Computed values

compound  symmetry  case  method  ionization potential [eV]  expt.
(110)-oriented Pb$_3$Se$_2$Te surface  P2/m  thickness t = 11.4 Å  mBEEF  4.95  -
(110)-oriented MgGeN$_2$ surface  I$\bar{4}$2d  thickness t = 10.0 Å  DFT (r2SCAN)  5.52  -
CuInS2  -  (010) film, about 8 Å thick (on the ordered crystal's own axes), with Se for the outermost S  DFT (r2SCAN)  5.30  -
Sn$_3$GeS$_4$Se$_4$  -  2D sheet  hybrid DFT (HSE06)  6.50  -
InGaSe$_2$  Pmma  2D sheet, 2-layer slab  HSE12s  6.15  -
(100)-oriented Si$_4$CGe$_3$ surface  I$\bar{4}$2m  thickness t = 7.9 Å  DFT (r2SCAN)  4.92  -
Ga$_4$Te$_2$SeS  -  2D sheet  hybrid DFT (HSE06)  6.00  -
(110)-oriented KNaPdSe$_2$ surface  Cmc2$_1$  thickness t = 7.1 Å  hybrid DFT (HSE06)  4.15  -
(001)-oriented TlI$_3$ surface  Pnma  thickness t = 19.1 Å  hybrid DFT (HSE06)  6.79  -
HgSe  Pmmn  (100) surface, 10.8 Å film  HISS+SOC  6.14  HgSe (F-43m): ionisation energy = 5.8 eV (photoelectric threshold)
Ag$_2$WSe$_4$  I$\bar{4}$2m  2D sheet, 1-layer slab  rVV10  5.21  -
RbNaTlBi  -  (11-20) film, about 11 Å thick (on the ordered crystal's own axes), with K for the outermost Na  DFT (r2SCAN)  2.45  -
(11$\bar{2}$0)-oriented KAsF$_6$ surface  R$\bar{3}$m  thickness t = 3.7 Å  hybrid DFT (HSE06)  11.03  -
(010)-oriented Rb$_2$AgNbS$_4$ surface  Fddd  thickness t = 6.8 Å  hybrid DFT (HSE06)  5.38  -
(010)-oriented MgHgS$_2$ surface  Pmc2$_1$  thickness t = 21.0 Å  vdW-DF  6.05  -
K2CN2  C2/m  (100) surface, 10.9 Å film  hybrid DFT (HSE06)  3.89  -